First-principles data

According to r²SCAN, wurtzite-structure Al₀.₇₅Sc₀.₂₅N with 4.17% of its cation sites occupied by B (0 GPa, Al₃₄Sc₁₂B₂N₄₈ quasirandom supercell, single configuration) has a √(C33^D/ρ) of 9.30 km/s.